Calculated properties

crystal	space group	case	functional	remark	result
Hf2ZrRuN4	Pmmm, No. 47	-	r2SCAN	-	electronic DOS in a window of about ±0.2 eV centered on the Fermi energy 0.336 states/eV per atom
W4Nb3	C2/m, No. 12	-	r2SCAN	-	electronic DOS in a window of about ±0.2 eV centered on the Fermi energy 0.468 states/eV per atom
Na3SbAs2Cl2	Fmm2, No. 42	under 1.5 GPa	LDA	-	electronic DOS in a window of about ±0.2 eV centered on the Fermi energy 0.354 states/eV per atom
HfWCSi	R3m	-0.8% biaxial strain in the (0001) plane	WC	-	electronic DOS in a window of about ±0.2 eV centered on the Fermi energy 0.365 states/eV per atom; average band velocity magnitude at EF 3.661 10⁵ m/s
Fe3Co2Ni	P4/mmm, No. 123	(001) plane strained biaxially by -2.4%	PBEsol	-	electronic DOS in a window of about ±0.2 eV centered on the Fermi energy 1.087 states/eV per atom; near-EF spin polarization -74.84 %; maximum site-projected spin moment 2.702 μ_B; strain energy 4.009 meV atom⁻¹
manganese telluride	-	two-dimensional crystal, in the CuTe lattice	PBE	-	electronic DOS in a window of about ±0.2 eV centered on the Fermi energy 0.793 states/eV per atom; near-EF spin polarization 5.38 %; maximum site-projected spin moment 1.853 μ_B
TaRuN2	P3m1, No. 156	under 10 GPa	r2SCAN	-	electronic DOS in a window of about ±0.2 eV centered on the Fermi energy 0.681 states/eV per atom
simple cubic tin	-	-	LDA	doubtful	electronic DOS in a window of about ±0.2 eV centered on the Fermi energy 0.541 states/eV per atom; average band velocity magnitude at EF 13.87 10⁵ m/s
Ba2BiNbO6	P4/mmm, No. 123	under 1.5 GPa	WC	-	electronic DOS in a window of about ±0.2 eV centered on the Fermi energy 0.120 states/eV per atom
Ge2N2O	I4/mmm, No. 139	under 4.5 GPa	PBEsol	-	electronic DOS in a window of about ±0.2 eV centered on the Fermi energy 0.122 states/eV per atom
rock-salt lanthanum monoselenide	Fm-3m, No. 225	-	PBEsol	-	electronic DOS in a window of about ±0.2 eV centered on the Fermi energy 0.595 states/eV per atom; average band velocity magnitude at EF 6.866 10⁵ m/s
SbGa2P2As	Imm2	-3% biaxial strain in the (100) plane, other dimensions held	PBE	-	electronic DOS in a window of about ±0.2 eV centered on the Fermi energy 0.179 states/eV per atom; strain energy 19.77 meV atom⁻¹; average in-plane stress (tensile positive) -4.674 GPa
AsAlNSb	P3m1, No. 156	-	LDA	-	electronic DOS in a window of about ±0.2 eV centered on the Fermi energy 0.288 states/eV per atom
AgAu2In	F-43m, No. 216	-	RPBE	-	electronic DOS in a window of about ±0.2 eV centered on the Fermi energy 0.291 states/eV per atom; average band velocity magnitude at EF 12.52 10⁵ m/s
1T-cobalt ditelluride	-	-	LDA+SOC	-	electronic DOS in a window of about ±0.2 eV centered on the Fermi energy 0.529 states/eV per atom; average band velocity magnitude at EF 5.129 10⁵ m/s
NbWS2Te2	P3m1	-1.5% uniaxial strain along [11-20]	rev-vdW-DF2	-	electronic DOS in a window of about ±0.2 eV centered on the Fermi energy 0.662 states/eV per atom
ZrRu2Nb2N5	Imm2, No. 44	-	r2SCAN	-	electronic DOS in a window of about ±0.2 eV centered on the Fermi energy 0.467 states/eV per atom
NbMoTe4	Cm	-	rVV10	-	electronic DOS in a window of about ±0.2 eV centered on the Fermi energy 0.627 states/eV per atom
MnP-type iron arsenide	-	(010) plane strained biaxially by -1.2%	r2SCAN	doubtful	electronic DOS in a window of about ±0.2 eV centered on the Fermi energy 0.109 states/eV per atom
hcp copper	P6_3/mmc, No. 194	(11-20) plane strained biaxially by -1.2%	PBE	-	electronic DOS in a window of about ±0.2 eV centered on the Fermi energy 0.321 states/eV per atom; average band velocity magnitude at EF 9.606 10⁵ m/s; strain energy 2.526 meV atom⁻¹; average in-plane stress (tensile positive) -2.725 GPa
Au2AgSn	P-6m2, No. 187	(0001) in-plane biaxial strain of +1.6%, no out-of-plane cell relaxation	PBEsol	-	electronic DOS in a window of about ±0.2 eV centered on the Fermi energy 0.514 states/eV per atom; average band velocity magnitude at EF 7.504 10⁵ m/s; strain energy 5.548 meV atom⁻¹; average in-plane stress (tensile positive) 2.674 GPa
Co2Au3In3	P3m1	+3% uniaxial strain along [0001]	LDA	-	electronic DOS in a window of about ±0.2 eV centered on the Fermi energy 0.538 states/eV per atom; near-EF spin polarization -18.04 %; maximum site-projected spin moment 1.513 μ_B; σ (uniaxial, tension positive) 0.273 GPa
ZrMoN2	P-6m2, No. 187	-	LDA	-	electronic DOS in a window of about ±0.2 eV centered on the Fermi energy 0.520 states/eV per atom; average band velocity magnitude at EF 2.763 10⁵ m/s
NbSSe	P63mc	at 1 GPa	vdW-DF-C09	-	electronic DOS in a window of about ±0.2 eV centered on the Fermi energy 0.962 states/eV per atom